r2SCAN+rVV10 gives NaRuWO₆ in R3 a net magnetization of 0.00 μB per atom. r2SCAN+rVV10 gives TiCl₂F in P4₂/mmc (remark: the magnetic order is undecided) a maximum magnetic moment on an individual atom of 0.66 Bohr magnetons, a μ0M of 0.00 T and an energy gain of the FM state over the most stable alternative spin configuration of -0.1 meV per magnetic atom. DFT-r2SCAN predicts that Be₆B₂Se₉ in P31m has a shear modulus of 55 GPa and a Young modulus of 133 GPa. r2SCAN+U predicts that Mn₂TcO₄ in Imma has a maximum magnetic moment on an individual atom of 4.15 Bohr magnetons, a μ0M of 0.97 T and an energy gain of the FM state over the most stable alternative spin configuration of -124 meV per magnetic atom.